Calculated properties

## hexagonal ordered Mg0.5Zn0.5O (space group P-6m2), under biaxial strain of -1.5% in the (10-10) plane, other dimensions fixed
PBEsol results
ε(0): 9.7

## tetragonal Co2Cu4PdPt (space group P4mm)
EAM (force field) results
cell volume per atom: 12.4 Å^3/atom

## antifluorite Rb2Te (space group Fm-3m)
PBEsol results
Poisson's ratio νH in the Hill approximation: 0.306
polycrystalline longitudinal sound velocity: 2.481 km s⁻¹
polycrystalline transverse sound velocity: 1.310 km s⁻¹
θD from the mean sound velocity: 118.4 K

## SbGaS2Te (space group Imm2), at 1 GPa
r²SCAN results
lattice parameter a: 7.159 Å
lattice constant b: 8.879 Å
lattice parameter c: 9.288 Å
calculated density: 4.311 g cm⁻³
average nearest-neighbor distance: 2.437 Å
shortest Sb–neighbor distance in the first coordination shell: 2.531 Å

## hexagonal MoAs (molybdenum monoarsenide) (space group P63/mmc)
PBE results
E_f: -0.21 eV per atom

## TiN (titanium nitride)
PBEsol results
E_f: -1.96 eV per atom
measured: formation enthalpy -80 kcal/mol, or -1.73 eV/atom (298 K)

## Cd2SnMgO4 (space group Pmm2)
MACE-MPA-0 (machine-learned potential) results
lowest ω_opt(Γ) (< 0 if imaginary): 53.49 1/cm

## trigonal MgO3Zn2 (space group P3m1), +0.75% (0001) biaxial strain
vdW-DF-cx results
cell volume per atom: 12.2 Å^3/atom